- MnRhPdSn (I-4m2, tetragonal): r²SCAN electric field gradient Vzz at Mn 0.43 ×10²¹ V/m², EFG asymmetry parameter η at the Mn site 0.00, abs(CQ) for Mn 3.43 MHz, Mn NQR frequency ν_NQR (highest line) 1.03 MHz, electric field gradient Vzz at Rh -0.36 ×10²¹ V/m², EFG asymmetry parameter η at the Rh site 0.47
- KCaHF2 (P4/mmm): r²SCAN electric field gradient Vzz at K 0.30 ×10²¹ V/m², EFG asymmetry parameter η at the K site 0.00, abs(CQ) for K 0.433 MHz, K NQR frequency ν_NQR (highest line) 0.216 MHz, electric field gradient Vzz at Ca 1.79 ×10²¹ V/m², EFG asymmetry parameter η at the Ca site 0.00
- Tl3SrMn2Cl9 (P-3m1, trigonal): r²SCAN+U+rVV10 electric field gradient Vzz at Sr -4.53 ×10²¹ V/m², EFG asymmetry parameter η at the Sr site 0.00, abs(CQ) for Sr 33.4 MHz, Sr NQR frequency ν_NQR (highest line) 5.57 MHz, electric field gradient Vzz at Mn 0.50 ×10²¹ V/m², EFG asymmetry parameter η at the Mn site 0.00